Simulation summary

SiO2(101) (α-cristobalite, single SiOH: 4.9 nm⁻²), C atom (in C6H15HfN2; bonded to 3 H and C; 4.1 Å above the adsorbate-free surface's top heavy atom) of the adsorbed product of the step O-Hf(NEtMe)3* → O-Hf(NEtMe)(NMeCHMe)* + HNEtMe (earlier: Hf(NEtMe)4 binds at O-H and loses NEtMe as HNEtMe), at a coverage of 0.61/nm²
functional: PBEsol ΔSCF on r²SCAN+rVV10 geometries
remark: its lab check passed, but had no case like this; the product may have lower forms
BE(C 1s) relative to E_vac of the surface prior to adsorption (single-line experimental calibration): 289.96 eV